{"compound": "Cd2Si2AsP3", "space_group": "C2", "system": "(11-1) surface, P-terminated, with Si beneath and, on the other side, P-terminated, with CdSi beneath", "method": "r²SCAN", "surface energy γ̄ (mean of top and bottom surfaces) [J m⁻²]": 0.76, "onset of empty surface states below the bulk CB edge [eV]": 0.39, "mean direction-averaged surface stress (tensile positive) [N/m]": 0.9}
{"compound": "CaAgBi", "space_group": "P6_3mc", "system": "(10-12) surface, terminated by a half-occupied layer of Ag, with Bi and 2 Ca beneath and, on the other side, terminated by a half-occupied layer of Ag, with Bi beneath", "method": "r2SCAN+rVV10", "surface energy γ̄ (mean of top and bottom surfaces) [J m⁻²]": 0.81, "mean direction-averaged surface stress (tensile positive) [N/m]": 0.3}
{"compound": "LaRuBN", "space_group": "P4/nmm", "system": "(110) surface, ending in Ru over LaBN and, on the other side, ending in LaBN over Ru", "method": "r²SCAN", "surface energy γ̄ (mean of top and bottom surfaces) [J m⁻²]": 1.33, "mean direction-averaged surface stress (tensile positive) [N/m]": 1.9}
{"compound": "Ba2TmCu3O6", "space_group": "P4/mmm", "system": "(102) surface, ending in O over Cu (out of CuO), O and Ba and, on the other side, ending in O (out of CuO) over Tm", "method": "r²SCAN", "surface energy γ̄ (mean of top and bottom surfaces) [J m⁻²]": 1.08, "mean direction-averaged surface stress (tensile positive) [N/m]": 0.5}
{"compound": "CsCl-type ScCo", "system": "(111) surface, Co-terminated, with Sc beneath and, on the other side, Sc-terminated, with Co beneath", "method": "r²SCAN", "surface energy γ̄ (mean of top and bottom surfaces) [J m⁻²]": 2.04, "mean direction-averaged surface stress (tensile positive) [N/m]": 1.9}
{"compound": "Cu2ZnGeTe4", "space_group": "I-42m", "system": "(112) surface, ending in Cu2ZnGe over 2 Te and, on the other side, ending in 2 Te over 2 Te and Cu2ZnGe", "method": "r2SCAN+rVV10", "surface energy γ̄ (mean of top and bottom surfaces) [J m⁻²]": 0.52, "mean direction-averaged surface stress (tensile positive) [N/m]": 0.5}
{"compound": "TmMn12", "space_group": "I-4m2", "system": "(100) surface, ending in Mn over Mn and 4 Mn and, on the other side, ending in TmMn4 over Mn", "method": "r²SCAN", "surface energy γ̄ (mean of top and bottom surfaces) [J m⁻²]": 1.74, "mean direction-averaged surface stress (tensile positive) [N/m]": 0.0}
{"compound": "Sr2YRh4Sn3", "space_group": "P-4m2", "system": "(001) surface, Sr-terminated, with Sn beneath and, on the other side, Rh-terminated, with YSn beneath", "method": "r²SCAN", "surface energy γ̄ (mean of top and bottom surfaces) [J m⁻²]": 0.96, "mean direction-averaged surface stress (tensile positive) [N/m]": -0.2}
{"compound": "LiSmGe", "space_group": "P-62m", "system": "(10-10) surface, ending in LiSmGe over Li and, on the other side, ending in Li over Ge", "method": "r²SCAN", "surface energy γ̄ (mean of top and bottom surfaces) [J m⁻²]": 1.25, "mean direction-averaged surface stress (tensile positive) [N/m]": -0.5}
{"compound": "CeB2O4Cl", "space_group": "P-1", "system": "(011) surface, O-terminated, with BO beneath", "method": "r2SCAN+U", "surface energy γ̄ (mean of top and bottom surfaces) [J m⁻²]": 0.49, "position of filled surface states above the valence band edge [eV]": 0.54, "mean direction-averaged surface stress (tensile positive) [N/m]": -0.4}
{"compound": "L12 Cu3Au", "system": "(100) surface, terminated by 2 Cu, with CuAu beneath and, on the other side, CuAu-terminated, with 2 Cu beneath", "method": "r²SCAN", "surface energy γ̄ (mean of top and bottom surfaces) [J m⁻²]": 1.54, "mean direction-averaged surface stress (tensile positive) [N/m]": 1.6}
{"compound": "geversite (PtSb2)", "system": "(110) surface, Sb-terminated, with PtSb beneath and, on the other side, PtSb-terminated, with Sb beneath", "method": "r²SCAN", "surface energy γ̄ (mean of top and bottom surfaces) [J m⁻²]": 1.18, "mean direction-averaged surface stress (tensile positive) [N/m]": 0.1}
{"compound": "TaMn2", "space_group": "P63/mmc", "system": "(10-11) surface, ending in TaMn over Mn and, on the other side, ending in Ta over 2 Mn", "method": "r²SCAN", "surface energy γ̄ (mean of top and bottom surfaces) [J m⁻²]": 2.66, "mean direction-averaged surface stress (tensile positive) [N/m]": 0.7}
{"compound": "Ni(VO)2(PO4)2", "space_group": "P2_1/c", "system": "(010) surface, O-terminated, with V beneath and, on the other side, P-terminated, with NiO4 beneath", "method": "r2SCAN+U", "surface energy γ̄ (mean of top and bottom surfaces) [J m⁻²]": 1.33, "mean direction-averaged surface stress (tensile positive) [N/m]": 0.8}
{"compound": "Zr4Co3Rh", "space_group": "Pm", "system": "(100) surface, ending in Zr over Co and, on the other side, ending in ZrCo over Co", "method": "r²SCAN", "surface energy γ̄ (mean of top and bottom surfaces) [J m⁻²]": 1.92, "mean direction-averaged surface stress (tensile positive) [N/m]": 2.0}
{"compound": "YCr2Al20", "space_group": "Fd-3m", "system": "(110) surface, CrAl-terminated, with 2 Al beneath and, on the other side, terminated by 2 Al, with 5 Al beneath", "method": "r²SCAN", "surface energy γ̄ (mean of top and bottom surfaces) [J m⁻²]": 1.14, "mean direction-averaged surface stress (tensile positive) [N/m]": 2.4}